Simulation summary

According to r²SCAN, LiY₂C₃O₉F (P6̄m2) has a density of 3.827 g/cm³, a mean distance to the nearest neighbour of 1.506 Å, a lattice constant a of 4.892 Å, a lattice constant c of 8.035 Å and a mean distance from Y to its 10 nearest neighbours of 2.457 Å.